La2MgGa2 (P4/mbm, No. 127); r²SCAN; N_5d(EF) of La in states/(eV·La atom): 1.33; N_4f(EF) of La in states/(eV·La atom): 0.12; N_4s(EF) of Ga in states/(eV·Ga atom): 0.026; N_4p(EF) of Ga in states/(eV·Ga atom): 1.11
PmBiO4 (C2/c); r²SCAN; first-neighbor distance r(Bi–O): 2.03 Å; first-neighbor distance r(Pm–O): 2.36 Å